| crystal | symmetry | case | theory | semilocal ionisation energy [eV] | semilocal electron affinity [eV] |
|---|---|---|---|---|---|
| CaAlGeN3 | Cc | (010) surface plane | DFT (r2SCAN) | 5.22 | 1.38 |
| Ba3H2Si2O6 | R-3m | (01-15) surface, against: Si | r2SCAN+rVV10 | 5.73 | 0.87 |
| LiCd4Zn6InS12 | P2/m | (001) surface plane | r2SCAN+rVV10 | 6.85 | 5.04 |